Computed values

Ga on Mg's site next to a vacancy of O in MgO [Fm-3m] (charge 0, spin 1/2, about C4v symmetry, nucleus: O with 6 Mg at 2.10 to 2.11 Å, 4.51 Å from the atom with the most spin, mean of 4 alike) was studied in DD-PBE0 on HSE06 geometries, where its isotropic ¹⁷O hyperfine coupling a equals -28.5 MHz, its axial ¹⁷O hyperfine coupling b (A∥ = a + 2b) equals -2.99 MHz and its net spin on the atom (in its Voronoi cell) equals 0.023 electrons.

A Br atom (bonded to Hf, and to Ti of the surface; one of 4 alike) of intact adsorbed HfBr4 on hydroxylated (001) face of anatase-phase TiO2 bearing 4.7 terminal OH groups per square nanometer (coverage 0.78 per nm²) was studied in r2SCAN ΔSCF on r2SCAN+rVV10 geometries (remark: its lab check passed, but had no case like this; the real surface's full reconstruction is left out), where its core-level Br 3d5/2 binding energy (from the vacuum level of the adsorbate-free surface, calibrated to one measured line) equals 74.11 eV.

Within PBEsol on HSE06 geometries, substitutional gold on the hafnium site (Au_{Hf}) in ordered Hf0.5Zr0.5O2 [No. 7] (polar orthorhombic phase, Hf and Zr in alternate (001) planes, charge -2, spin 1/2, about C1 symmetry, nucleus: Au with 4 O at 2.09 to 2.24 Å, part of the defect and with the most spin) (remark: transition-metal guests' couplings missed their lab check; the orbital term is left out, and may be large) is found to have an isotropic ¹⁹⁷Au hyperfine coupling a of -122 MHz and an axial ¹⁹⁷Au hyperfine coupling b (A∥ = a + 2b) of -22.8 MHz.

Within PBEsol on HSE06 geometries, the nitrogen-nitrogen pair (N_{i}–N_{i}) in aluminum nitride (AlN) (charge -1, spin 1/2, about C1 symmetry) is found to have a net spin on all the Al atoms of 0.11 electrons and a net spin on all the N atoms of 0.89 electrons.

Within transition-state theory on PBEsol with r2SCAN+rVV10's prefactor, a single yttrium atom on the (100) face of rhodium (remark: the same calculation in r2SCAN+rVV10 missed its lab check on barriers) is found to have a rate per path of hopping in the easiest direction (25 °C) of 2900 s⁻¹, a rate per path of hopping in the easiest direction (100 °C) of 170000 s⁻¹, a rate per path of hopping in the easiest direction (250 °C) of 1.8e+07 s⁻¹ and a rate per path of hopping in the easiest direction (400 °C) of 2.4e+08 s⁻¹.

Within r2SCAN+rVV10, layered hexagonal (held flat) ZnO with Li on 8.33% of the cation sites and Y on 8.33% of the cation sites (stress-free, one quasi-random Zn40Li4Y4O48 cell) is found to have an effective coordination number of O of 4.2 and a mean bond length of O of 2.033 Å.

the reaction SiH2I2* → SiHI2* + H* on Si-terminated IrSi(011) (axes b < a < c) precovered with 4.4 PF3 per nm² (1.57 nm² cell) was studied in harmonic transition-state theory on RPBE//rev-vdW-DF2 (remark: an adsorbed state may be short-lived; the barrier may be too low, as DFT didn't follow the whole path), where its log10 of the backward rate constant in s⁻¹ (300 °C, per site at unit coverages) equals 4.3.

The oxygen-fluorine pair (O_{i}–F_{i}) in zinc-blende Si0.5Ge0.5 (an ordered alloy, charge 0, spin 1/2, about Cs symmetry, nucleus: F with 1 Si at 1.69 Å, part of the defect, 4.48 Å from the atom with the most spin) was studied in PBEsol on HSE06 geometries (remark: this charge is never the stable one; sensitive to the k-mesh), where its net spin on the atom (in its Voronoi cell) equals 0.008 electrons.